{"formula": "GaAs (gallium(III) arsenide)", "case": "As–Sn defect pair (As_Ga–Sn_Ga), charge 0, spin 1/2, about Cs symmetry, nucleus: As with 4 Ga at 2.44 to 2.45 Å, 5.57 Å from the atom with the most spin, mean of 2 alike", "xc": "HSE06", "⁷⁵As NQCC [MHz]": -13.5, "η": 0.21, "Voronoi spin population of the atom [electrons]": 0.014, "s-projected spin magnetization within the atom's PAW sphere [electrons]": 0.002, "p-projected spin magnetization within the atom's PAW sphere [electrons]": 0.006}